1. transition state for gas-phase ligand exchange between Co(CH2CHCH2)(CO)3 and SiCl4 to give CoCl(CO)3 and SiCl3CH2CHCH2, S = 0 pathway, step 2 of 2: ωB97X-V abs(ν_imag) 163 1/cm, length of the additional Co-Si bond between the two reactants 2.53 Å, Mayer bond order for the additional inter-reactant Co-Si bond 0.37, q_Hirshfeld (first reactant fragment) 0.27 e
2. O vacancy with added Se near the amorphous Al2O3/amorphous InGaZnO4 interface, 0.2 Å from interface 1 on the amorphous InGaZnO4 side: TASK (remark: one site in one model; the passivant doesn't stay bonded at the defect; includes a wider rearrangement of the stack; its depth differs with its charge; the same calculation in HSE06 missed its lab check) thermodynamic transition level ε(+4/+2) relative to the valence band maximum of amorphous InGaZnO4 1.29 eV
3. polar orthorhombic Hf0.5Zr0.5O2 whose cation sites are 3.12% La and 3.12% Gd, with 1.56% of the O sites vacant to compensate, no applied stress, one quasirandom Hf15Zr15LaGdO63 supercell, single-domain homogeneous reversal, Pbcm-mediated, O crossing from one side of the cation planes to the other: LDA (remark: the same calculation in r2SCAN+rVV10 missed its lab check; real films switch at far lower fields) intrinsic coercive field from the maximum slope of the switching path, forward 16.9 MV/cm, intrinsic coercive field from the maximum slope of the switching path, backward 17.6 MV/cm
4. zinc blende Al0.75Sc0.25N with Hf on 4.17% of the cation sites and C on 4.17% of the anion sites, stress-free, one quasi-random Al34Sc12Hf2C2N46 cell: PBEsol (remark: not checked against measurements) unit-cell dimension a 4.525 Å
5. gas-phase dissociative electron attachment e⁻ + PGMEA → CH3OCH2CH(O)CH3⁻ + CH3CO, parent molecule: 1-methoxy-2-propyl acetate: CCSD(T)//ωB97X-D3(BJ) (remark: not checked against measurements) 0 K thermochemical limit for the reaction 2.27 eV
6. SiH3SiH2/CoSi2(111) (Si-terminated) with 3.4 EtCp/nm² preadsorbed, 1.49 nm² of surface per periodic cell: rev-vdW-DF2 (remark: the layer has a lower arrangement that the search missed) total net Bader charge summed over the adsorbate atoms -0.30 e, ΔWF on adsorption 0.13 eV, largest harmonic frequency of the adsorbed species 2150 1/cm
7. an O vacancy near the interface of SiO2 on Si(111), 2.2 Å into the amorphous SiO2 from interface 2, at a site bonded to 2 Si: HSE06 (remark: one site in one model; a metastable level; the carrier is trapped on other atoms nearby; its rebonding leaves an atom further out short of a bond; this method missed its lab check) (+2/+1) charge transition level above the Si VBM 0.15 eV, trap level depth Ec − Et for the +2/+1 transition, relative to Ec of silicon 0.97 eV, thermodynamic transition level ε(+2/+1) relative to the valence band maximum of amorphous SiO2 3.77 eV, trap level (+2/+1) below EC of a-SiO2 3.70 eV
8. P42/nmc-phase Hf0.5Zr0.5O2 whose cation sites are 3.12% Y and whose anion sites are 1.56% F, unstressed, disorder represented by a single Zr16Hf15YO63F quasirandom cell: PBEsol (remark: the same calculation in r2SCAN+rVV10 missed its lab check; functionals disagree widely) direction-averaged clamped-strain static permittivity 66.4, lowest eigenvalue of the clamped static dielectric tensor 19.3, intermediate principal static dielectric constant at constant strain 87.0, largest eigenvalue of the static dielectric tensor at fixed strain 93.1
9. NbSi2 (#180), Na impurity, rich limits from the elemental reference phases or the onset of spontaneous vacancy formation, neglecting secondary compound phases: RPBE on r2SCAN geometries (remark: not checked against measurements) activation energy for interstitial diffusion at equilibrium under Nb-rich conditions, referenced to the most stable site 4.20 eV, activation energy for interstitial diffusion at equilibrium under Si-rich conditions, referenced to the most stable site 4.14 eV
10. protolysis transition state (Ti(CH3)Cl3 + CH3CH(CH3)OH → Ti(CH3CH(CH3)O)(CH3)Cl2 + HCl, gas phase), on the singlet potential energy surface: ωB97X-D3(BJ) bond-breaking Ti···Cl distance 2.77 Å, Mayer bond order of the scissile titanium–chlorine bond 0.42, bond-breaking H···O distance 1.33 Å, Mayer bond order of the scissile hydrogen–oxygen bond 0.27, r(Ti–O) for the bond being formed 1.87 Å, Mayer bond order of the developing titanium–oxygen bond 0.77
11. Zn2SnO4 (P4122) with F replacing 3.12% of the O atoms, i.e. 1.5×10²¹ F atoms per cm³, periodic array of neutral dopants, site beside 3 Zn and 1 Sn, at the undoped r2SCAN lattice, site symmetry 1, no SOC: r2SCAN (remark: the same calculation in HSE06 missed its lab check; another form is close in energy, and other methods may prefer it) Fermi level position above the VBM 3.297 eV, shift of the absorption edge to higher energy 1.285 eV, conduction-electron optical mass m_opt 0.477 m₀, bare plasma frequency ωp 2.11 eV
12. a shorted capacitor of tetragonal (P4mm) PbZr0.5Ti0.5O3 (001) between Ni-ended NiAl(001) electrodes, 16 cation planes thick, ending in (Zr,Ti)O2 below and PbO above, ordered alloy, CsCl-type NiAl strained to fit the film, abrupt single-domain model, at the bottom electrode: r2SCAN+rVV10 (remark: this method missed its lab check; carriers spilled into the film in r2SCAN+rVV10, so barriers and fields reflect a pinned band edge, not the interface; includes any change in the interface's bonding) change in electron Schottky barrier height on polarization reversal (P away from minus toward the electrode) 1.51 eV, effective screening length of the electrodes 0.093 Å
13. H interstitial near the Al2O3–Si(001) interface, within amorphous Al2O3, 0.8 Å from interface 2 (Si (001), lower face, against Al2O3), bonding to 1 O for Q = +1 and to 1 Si for Q = -1: TASK (remark: one site in one model; the defect moves or rebonds away from this site; its depth differs with its charge; the same calculation in HSE06 missed its lab check) spacing of the (q/q−1) and (q+1/q) charge transition levels, U_eff = ε(q/q−1) − ε(q+1/q), at q = 0 -2.20 eV
14. interstitial O near the SiO2/GaN(1-100) interface, amorphous SiO2 layer, 0.5 Å away from interface 1, bonded to 2 silicon atom(s) when the charge is 0 and 2 when it is -2: HSE06 (remark: one site in one model; the defect moves or rebonds away from this site; this method missed its lab check) isotropic N-14 hyperfine coupling constant of the atom with the largest spin density, charge state -1 58.9 MHz
15. substitutional Co on Al sites at the RuAl(110)/TiN(111) interface (N-terminated TiN), substituting on the most compressed Al site, one solute atom per 1.64 nm², matched at 13:21 surface cells, rotated by 11.3°, TiN strained by 1.7% and -1.2%: r2SCAN (remark: not checked against measurements; an idealized interface, with no sites tried inside the TiN) energy change on moving the solute from a substitutional site in bulk RuAl to the segregation site 0.14 eV
16. GaN (#186), Na interstitial at the (a+c)-type threading dislocation of mixed character, 1/3⟨11-23⟩ dislocation on (1-100), line parallel to [0001], energetically preferred core among those found, defect–defect distance along the line 10.4 Å: r2SCAN nearest-neighbor distance of Na in bulk, q = +1 2.13 Å, Lowdin charge of Na, bulk defect in charge state +1 0.87 e
17. bromellite (BeO), interstitial Ag atom (Ag(i)): r2SCAN with HSE06 band edges (remark: a lower state may be missing; the guest may have taken a host atom's site; the carriers may be the host's own; such peaks were too low in GaN) peak photon energy emitted if hole capture by the 0 charge state is radiative 5.34 eV
18. SiH3Cl* dissociation into SiH2Cl* and H* on the Si-terminated (112) surface of tetragonal WSi2 with 6.4 preadsorbed Br atoms per nm², 1.24 nm² of surface per periodic cell: harmonic transition-state theory on optB88-vdW//rev-vdW-DF2 (remark: the same calculation in rev-vdW-DF2 missed its lab check on clean surfaces' barriers; the surface itself rearranges; the layer has a lower arrangement that the search missed; the layer rearranges into a higher form than its reference, and a lower one may exist) log10 k_fwd (s⁻¹) at 200 °C -1.5, log10 k_fwd (s⁻¹) at 300 °C 0.8, log10 k_fwd (s⁻¹) at 400 °C 2.5
19. the reaction MoF6* + H* → MoF5* + HF* on Si-terminated Mo3Si(110) precovered with 14.8 H per nm², 1.35 nm² cell: rev-vdW-DF2 (remark: the layer rearranges into a higher form than its reference, and a lower one may exist) r(Mo···F) of the scissile bond in the transition structure 2.23 Å, d(F–H) at the transition state for the incipient bond 1.25 Å, magnitude of the TS imaginary frequency with the slab atoms held fixed 1116 1/cm, net charge on the adsorbate at the saddle point (Bader partitioning) -1.12 e, ΔZPE‡ (forward) -0.11 eV
20. ZrSiO4 (#141), Zr vacancy defect (VZr), N↑ − N↓ equivalent to 1 μB at q = -1 and 0 μB at q = -2: r2SCAN (remark: one charge is never the lowest (negative U); from an extrapolated curve; such barriers missed their lab check, and real ones can be far lower) classical electron capture barrier at charge -1 from the configuration coordinate diagram 2.12 eV, classical hole capture barrier at charge -2 from the configuration coordinate diagram 0.01 eV, Marcus barrier for valence-band hole capture by the -2 charge state 0.00 eV
21. 4H-SiC (000-1) surface with the remaining sites H-covered, reaction BH3(g) → BH2* + H* (dissociative adsorption) at two neighbouring top atoms (bare C and bare C), cell cross-section 0.98 nm² parallel to the surface: r2SCAN+rVV10 (remark: its electronic state is in doubt) zero-point correction to E_ads before reaction 0.07 eV
22. Co (#225), unsupported Ø 0.87 nm nanowire with [110] axial orientation, made, 14 atoms per period: RPBE on rescaled PBEsol geometries (remark: a lower magnetic state may have been missed) max. site magnetic moment 1.85 μB, minimum atomic magnetic moment m_min (negative when opposite to the largest moment) 1.72 μB, sum of local magnetic moments per 14-atom cell 24.92 μB
23. gaseous Si(OtBu)2, name: bis(tert-butoxo)silicon: binary-encounter-Bethe (BEB) theory on Hartree-Fock orbitals with an ωB97M-V threshold (remark: this method missed its lab check) maximum total electron ionization cross section σ_max 26.2 Å²
24. decomposition of surface-bound NHNH to surface-bound NHN and hydrogen adatom on Ir(100): rev-vdW-DF2 (remark: not checked against measurements) reaction energy relative to isolated adsorbed species, without coadsorbate interactions 0.11 eV
25. a-Ru36W24C40, melted and then quenched: PBEsol (remark: some light atoms bonded to each other; not fully relaxed; a learned potential made the glass) typical nearest W–W distance 2.82 Å, typical d(W–nearest Ru) 2.65 Å, typical d(W–nearest C) 2.08 Å, typical nearest Ru–Ru distance 2.66 Å, typical d(Ru–nearest C) 2.02 Å, typical nearest C–C distance 2.76 Å
26. wurtzite AlN (P63mc), Os on Al's site, net spin 3 μB at charge -2 and 2 μB at charge -3: HISS (remark: such values missed their lab check) structural relaxation energy of the q = -2 state from the atomic positions of the q = -3 state 1.00 eV, Huang–Rhys factor in charge state -2, starting from the geometry of charge state -3 43, ħΩ (charge -2, -2/-3 configuration coordinate) 19 meV, structural relaxation energy of the q = -3 state from the atomic positions of the q = -2 state 1.03 eV, Huang–Rhys factor in charge state -3, starting from the geometry of charge state -2 37, ħΩ (charge -3, -2/-3 configuration coordinate) 23 meV
27. gas-phase dissociative ionization e⁻ + SbCl3(NMe3) → SbCl2(NMe3)⁺ + Cl + 2 e⁻: ωB97M-V//ωB97X-D3(BJ) (remark: not checked against measurements) 0 K thermochemical limit for the reaction 9.49 eV
28. β-ZrF4(100) with one added ZrF4 unit, reaction Zr(acnac)3* + F* → ZrF(acnac)3(g) (acnac = 4-iminopent-2-en-2-olate) at the added Zr atom (originally bonded to 6 F), simulation cell with a 1.54 nm² cross-section parallel to the surface: HSE06-D3(BJ)//r2SCAN+rVV10 (remark: not checked against measurements; a state may be metastable) energy cost of releasing the etch product from the surface into the gas phase 3.29 eV
29. fourth transition state in the aqueous cleavage of the Si-O bond of Si(OH)3-OGa(OH)2(H2O) (a cluster model of a silicate of Ga) by HF with H3O⁺, 3 further explicit waters, etchant at 1 mol/L, its parts already together, associative path; at this point: H transfer: ωB97M-V/SMD//B3LYP-D4 Si(central)–O(leaving) Wiberg index 0.57
30. an extra Ta atom in hydrogenated amorphous silicon carbonitride (SiCN:H) with 39% H, mean over cells' lowest sites: r2SCAN+rVV10 on r2SCAN geometries (remark: not checked against measurements; the glass is a bond-switching model) double donor level (2+/1+) above Ev 0.11 eV, donor level (1+/0) above Ev 1.96 eV
31. tetragonal SrTiO3 (#140), Tc atom occupying a Ti lattice site (TcTi), charge +2, spin 1/2, about C1 symmetry, nucleus: O with 1 Ti at 1.96 Å, 1 Tc at 1.98 Å and 2 Sr at 2.73 to 2.75 Å, 1.98 Å from the atom with the most spin: r2SCAN on HSE06 geometries (remark: some of the distortion may be the host's own; in a test radical the isotropic part was over 25% off the all-electron value) ¹⁷O isotropic hyperfine coupling constant -4.63 MHz, anisotropic ¹⁷O hyperfine coupling constant b (A∥ = a + 2b) -7.29 MHz
32. P_Ir at the IrAl(110)/α-quartz SiO2(0001) coincidence interface with O-terminated SiO2, area per solute 1.27 nm², supercell with 10:6 surface cells, rotation angle 0°, in-plane strains in SiO2 of 1.4% and -0.6%: PBEsol (remark: the same calculation in r2SCAN missed its lab check; an idealized interface, with no sites tried inside the SiO2; the partner has distorted; the fracture surfaces are metastable; a lower, rearranged form isn't counted; the conductor would break within itself first; the bare oxygen-rich face may have a lower form) solute-induced change in the work of separation per solute atom in the Rice-Wang model, solute on the IrAl side after fracture (negative = embrittling) -0.04 eV